According to HSE, cubic Sn3As3P (I213, No. 199) has a magnetization M of 0.00 μB per atom.
According to r²SCAN, orthorhombic Cs3Ga2(AsO4)3 (Cmc21, No. 36) has a magnetization M of 0.00 μB per atom.
At the r²SCAN level, MgZnTi2O6 (R3) shows a magnetization M of 0.00 μB per atom.
According to r²SCAN, vigezzite (calcium metaniobate) has a magnetization M of 0.00 μB per atom.
According to HSE, orthorhombic magnesium zinc oxide MgZn2O3 (Imm2, No. 44) has a magnetization M of 0.00 μB per atom.
At the r2SCAN+rVV10 level, tetragonal thorium tin nitride Th2SnN2 (I4/mmm, No. 139) shows a magnetization M of 0.04 μB per atom.
According to r²SCAN, orthorhombic BaBi3O4SeI (Pmn21, No. 31) has a magnetization M of 0.00 μB per atom.
According to r²SCAN, tetragonal tantalum molybdenum silicide TaMo2Si6 (I4/mmm, No. 139) has a magnetization M of 0.00 μB per atom.